{"compound": "InGaZnO4 in a low-density amorphous state at 5.53 g/cm³", "system": "O atom (bonded to 1 Ga and 2 Zn; 3.65 Å from the defect) at interstitial H (charge +1; as a hydroxyl; nearest metals In at 2.6 Å, Zn at 2.7 Å, In at 2.8 Å, Ga at 3.0 Å and In at 3.1 Å)", "method": "r²SCAN", "remark": "such values missed their lab check; a learned potential made the glass", "quadrupole coupling C_Q of ¹⁷O [MHz]": 4.93, "field-gradient asymmetry η": 0.42}